Simulation summary

PBEsol on r²SCAN geometries predicts that dissolved Ca in ScAl in Pm-3m (rich limits set by the pure elements or spontaneous vacancies, ignoring other compounds) (remark: the same calculation in r2SCAN missed its lab check; this route is in doubt) has an equilibrium E$_a$ for Sc-vacancy-assisted diffusion from the ground-state site, Sc-rich of 2.97 eV, an equilibrium E$_a$ for Al-vacancy-assisted diffusion from the ground-state site, Sc-rich of 3.58 eV, an equilibrium E$_a$ for Sc-vacancy-assisted diffusion from the ground-state site, Al-rich of 2.03 eV and an equilibrium E$_a$ for Al-vacancy-assisted diffusion from the ground-state site, Al-rich of 6.38 eV.